DFT results

At the r2SCAN on HSE06 geometries level, phosphorus incorporated on the aluminum sublattice in corundum (aluminum(III) oxide) (charge -3, spin 1/2, about C1 symmetry, nucleus: Al with 3 O at 1.79 Å, 2.31 Å from the atom with the most spin) (remark: this charge is never the stable one) shows a quadrupole coupling constant CQ(²⁷Al) of 4.91 MHz and a Voronoi atomic spin population ρ of -0.005 electrons.

At the DD-PBE0 on HSE06 geometries level, chlorine incorporated on the nitrogen sublattice in wurtzite aluminium nitride (charge +1, spin 1/2, about Cs symmetry, nucleus: Al with 4 N at 1.90 to 1.93 Å and 1 Al at 2.59 Å, 2.59 Å from the atom with the most spin, mean of 2 alike) shows a quadrupole coupling constant CQ(²⁷Al) of 2.68 MHz and a Voronoi atomic spin population ρ of 0.109 electrons.